First-principles data

ordered Cd0.5Hg0.5Se0.25Te0.75 [P3m1, no. 156]; DFT-LDA; single-crystal elastic constant C44: 11.85 GPa; ν (Hill average): 0.364; vL (polycrystal): 3.076 km s⁻¹; transverse sound velocity vt of the polycrystalline aggregate: 1.423 km s⁻¹; elastic Debye temperature θD: 149.9 K
YZrGe [P4/nmm, no. 129]; r²SCAN; ρ(300 K): 58.7 micro-ohm cm
alpha′-Ag3In, +2.25% [001]/[110] shear strain; HISS; lowest zone-center optical phonon frequency (negative if imaginary): 94.05 cm⁻¹
Ge3Si5 [R3m]; r²SCAN; volume: 21.1 Å3/atom
Hg5S2SeTe2 [R3m]; GGA-PBEsol; B0: 48 GPa
VRh2Ga [Fm-3m]; GGA-PBEsol; formation energy per atom: -0.49 eV/atom
Ag2HgGeSSe3 [Cm, no. 8]; HSE; formation energy per atom: -0.30 eV/atom
Pd2AgZn [Fm-3m, no. 225], under an applied pressure of 16 GPa; GGA-PBEsol; DOS within ~0.2 eV of EF: 0.171 states/eV per atom; average Fermi velocity: 10.24 10⁵ m/s
ordered In0.5Ga0.5AsO4 [C2, no. 5]; GGA-PBEsol; Hill-averaged shear modulus GH: 13.46 GPa; Young's modulus E in the Hill approximation: 30.11 GPa; highest zone-center phonon frequency of the computed cell: 906.8 cm⁻¹; vL (polycrystal): 2.749 km s⁻¹; transverse sound velocity vt of the polycrystalline aggregate: 1.808 km s⁻¹; elastic Debye temperature θD: 236.2 K
Cs2SnBrCl3I2 [Fmm2, no. 42]; WC (remark: doubtful: it includes the strain energy of another functional's geometry); formation energy per atom: -1.37 eV/atom
Si3Ge2Sn [I-4m2]; PET-MAD-S 1.6 (machine-learned potential); B0: 71 GPa
ordered Hf0.5Ti0.5MoN2 [P2/m, no. 10]; GGA-PBEsol; formation energy per atom: -1.11 eV/atom
SrMgZn2F8 [Cmmm, no. 65], +0.8% biaxial strain parallel to (001); HSE; calculated band gap: 7.28 eV
AgMn2InTe4 [I-42m, no. 121]; MS0; volume: 32.1 Å3/atom
magnesium tetraphosphide [P21/c, no. 14], under an applied pressure of 7.5 GPa; GGA-PBEsol; lowest zone-center optical phonon frequency (negative if imaginary): 114.5 cm⁻¹
Cs2NaRhF6 [Fm-3m], +4.5% biaxial strain in the (001) plane; GGA-PBEsol; volume: 17.4 Å3/atom
ordered Cs0.5Rb0.5InI3 [Cm, no. 8]; r²SCAN; Hill-averaged shear modulus GH: 1.73 GPa; Young's modulus E in the Hill approximation: 4.54 GPa; ν (Hill average): 0.309; vL (polycrystal): 1.305 km s⁻¹; transverse sound velocity vt of the polycrystalline aggregate: 0.686 km s⁻¹
pentacopper silicide [P-62m, no. 189]; GGA-PBEsol; volume: 11.4 Å3/atom
ordered LaSn0.75Ge0.25 [Cm, no. 8]; BEEF-vdW (remark: doubtful: it includes the strain energy of another functional's geometry); formation energy per atom: -0.77 eV/atom
ordered CdS0.5Se0.25Te0.25 [P3m1, no. 156]; r²SCAN (remark: without LO-TO splitting); ω_max(Γ): 287 cm⁻¹
PbCd3S4 [Cm]; r2SCANh; volume: 26.0 Å3/atom
Bi4Sb2S3 [P-3m1, no. 164]; r2SCAN+D3(BJ); formation energy per atom: -0.19 eV/atom
SnGe5P6 [Cm], at 6 GPa; DFT-LDA; DOS within ~0.4 eV of EF: 0.116 states/eV per atom
thortveitite-type scandium pyrogermanate, -1.5% biaxial strain parallel to (100); HSE; cell parameter a: 6.624 angstrom; lattice parameter b: 8.589 angstrom; lattice parameter c: 4.849 angstrom; crystallographic density Dx: 4.275 g/cc; nearest-neighbor distance averaged over all atoms: 1.798 angstrom; shortest center-to-vertex distance in the Ge coordination polyhedron: 1.720 angstrom